{"formula": "an O vacancy near the interface of amorphous SiO2 on amorphous InGaZnO4", "case": "1.2 Å into the amorphous InGaZnO4 from interface 2, total charge +1, reaction: H in the O vacancy → the vacancy + H on a nearby anion", "xc": "r2SCAN + transition-state theory with a kT/h prefactor", "remark": "one path at one site in one model; the products have a lower arrangement; not checked against measurements", "common logarithm of the zero-point-corrected back-reaction rate in s⁻¹ at 125 °C": 4.3, "common logarithm of the zero-point-corrected back-reaction rate in s⁻¹ at 400 °C": 8.0}
{"formula": "a C dangling bond (backed by three Si) near the interface of SiO2 on the polar faces of 4H-SiC (model 3)", "case": "0.8 Å into the 4H-SiC from interface 2, the C face, (000-1), of 4H-SiC against SiO2, total charge 0, reaction: C• + H2 → C-H + H", "xc": "HISS + transition-state theory with a kT/h prefactor", "remark": "one path at one site in one model; the same calculation in HSE06 missed its lab check", "common logarithm of the zero-point-corrected back-reaction rate in s⁻¹ at 125 °C": 9.4, "common logarithm of the zero-point-corrected back-reaction rate in s⁻¹ at 400 °C": 11.1}
{"formula": "silicon dangling bond back-bonded to three nitrogen atoms near the interface of Si3N4 on polar Al0.25Ga0.75N faces", "case": "5.1 Å into the amorphous Si3N4 from interface 2, the N face, (000-1), of Al0.25Ga0.75N against Si3N4, total charge 0, reaction: Si• + HF → Si-F + H", "xc": "LC-ωPBE + transition-state theory with a kT/h prefactor", "remark": "one path at one site in one model; a higher saddle may be missing; more than one step, with one saddle converged; not checked against measurements", "common logarithm of the zero-point-corrected back-reaction rate in s⁻¹ at 125 °C": 1.8, "common logarithm of the zero-point-corrected back-reaction rate in s⁻¹ at 400 °C": 6.6}
{"formula": "dangling bond on a silicon atom with two Si and one O nearest neighbors, in the vicinity of the interface of the Si(001)/SiO2/HfO2 stack", "case": "0.6 Å into the Si from interface 1, the upper (001) face of Si against SiO2, total charge 0, reaction: Si-H + HCl → Si-Cl + H2", "xc": "RPBE + transition-state theory with a kT/h prefactor", "remark": "one path at one site in one model; the products have a lower arrangement; not checked against measurements", "common logarithm of the zero-point-corrected back-reaction rate in s⁻¹ at 125 °C": -10.4, "common logarithm of the zero-point-corrected back-reaction rate in s⁻¹ at 400 °C": -0.6}
{"formula": "a Si dangling bond (backed by two N and one O) near the interface of Si4O5N2 on Si(001)", "case": "4.1 Å into the amorphous Si4O5N2 from interface 1, total charge 0, reaction: Si-H + H2O → Si-OH + H2", "xc": "HSE06 + transition-state theory with a kT/h prefactor", "remark": "one path at one site in one model; an end point may not be fully relaxed; not checked against measurements", "common logarithm of the zero-point-corrected back-reaction rate in s⁻¹ at 125 °C": -14.5, "common logarithm of the zero-point-corrected back-reaction rate in s⁻¹ at 400 °C": -3.0}
{"formula": "regular Ga-O bonding site near the all-amorphous interface of Al2O3 on InGa3Zn2O8", "case": "0.9 Å into the amorphous InGa3Zn2O8 from interface 2, total charge 0, reaction: Ga-O + H2O → Ga-OH + H-O", "xc": "r2SCAN + transition-state theory with a kT/h prefactor", "remark": "one path at one site in one model; not checked against measurements", "common logarithm of the zero-point-corrected back-reaction rate in s⁻¹ at 125 °C": 3.3, "common logarithm of the zero-point-corrected back-reaction rate in s⁻¹ at 400 °C": 7.5}
{"formula": "missing O atom near the interface of amorphous Al2O3 with amorphous InGaZn4O7", "case": "1.9 Å into the amorphous Al2O3 from interface 1, total charge +2, reaction: H in the O vacancy + H on a nearby anion → the vacancy + H2", "xc": "HSE06 + transition-state theory with a kT/h prefactor", "remark": "one path at one site in one model; not checked against measurements", "common logarithm of the zero-point-corrected back-reaction rate in s⁻¹ at 125 °C": 7.4, "common logarithm of the zero-point-corrected back-reaction rate in s⁻¹ at 400 °C": 9.9}
{"formula": "a Si dangling bond (backed by three Si) near the interface of SiO2 on Si0.75Ge0.25(001) strained to Si", "case": "0.8 Å into the Si0.75Ge0.25 from interface 2, total charge 0, reaction: Si• + NH3 → Si-NH2 + H", "xc": "LC-ωPBE + transition-state theory with a kT/h prefactor", "remark": "one path at one site in one model; the bonds that change differ from those named; the released atom ends up bonded, not free; the products have a lower arrangement; not checked against measurements", "common logarithm of the zero-point-corrected back-reaction rate in s⁻¹ at 125 °C": 1.8, "common logarithm of the zero-point-corrected back-reaction rate in s⁻¹ at 400 °C": 6.6}
{"formula": "missing O atom near the interface of amorphous Al2O3 with amorphous SiO2", "case": "2.6 Å into the amorphous Al2O3 from interface 1, total charge +1, reaction: H in the O vacancy → the vacancy + H on a nearby anion", "xc": "HISS + transition-state theory with a kT/h prefactor", "remark": "one path at one site in one model; the products have a lower arrangement; not checked against measurements", "common logarithm of the zero-point-corrected back-reaction rate in s⁻¹ at 125 °C": 6.6, "common logarithm of the zero-point-corrected back-reaction rate in s⁻¹ at 400 °C": 9.4}
{"formula": "near-interface Si dangling-bond defect backed by one Si and two O in SiO2 on Si(110)", "case": "1.4 Å into the amorphous SiO2 from interface 1, total charge -1, reaction: Si-H + H in a bond of the channel → bare Si + H2", "xc": "HISS + transition-state theory with a kT/h prefactor", "remark": "one path at one site in one model; the bonds that change differ from those named; the products have a lower arrangement; the same calculation in HSE06 missed its lab check", "common logarithm of the zero-point-corrected back-reaction rate in s⁻¹ at 125 °C": 5.4, "common logarithm of the zero-point-corrected back-reaction rate in s⁻¹ at 400 °C": 8.7}
{"formula": "unsaturated Si bond on an Si atom bonded to one Ge, one O and one Si near the interface of HfO2/SiO2 on Si0.75Ge0.25(001) with the in-plane lattice constant of Si", "case": "0.6 Å into the Si0.75Ge0.25 from interface 1, the upper (001) face of Si0.75Ge0.25 against SiO2, total charge 0, reaction: Si• + NH3 → Si-NH2 + H", "xc": "HISS + transition-state theory with a kT/h prefactor", "remark": "one path at one site in one model; the bonds that change differ from those named; the released atom ends up bonded, not free; the products have a lower arrangement; not checked against measurements", "common logarithm of the zero-point-corrected back-reaction rate in s⁻¹ at 125 °C": 9.3, "common logarithm of the zero-point-corrected back-reaction rate in s⁻¹ at 400 °C": 11.0}
{"formula": "Ge_2Si≡Ge• near SiO2 on relaxed Si0.25Ge0.75(001)", "case": "0.5 Å into the Si0.25Ge0.75 from interface 2, total charge 0, reaction: Ge• + H2 → Ge-H + H", "xc": "r2SCAN+rVV10 + transition-state theory with a kT/h prefactor", "remark": "one path at one site in one model; the released atom ends up bonded, not free; the same calculation in HSE06 missed its lab check", "common logarithm of the zero-point-corrected back-reaction rate in s⁻¹ at 125 °C": 2.5, "common logarithm of the zero-point-corrected back-reaction rate in s⁻¹ at 400 °C": 7.0}